Simulation summary

Ti₂W₂CN [Imm2] by optB88-vdW => formation energy from the elements -0.71 eV/atom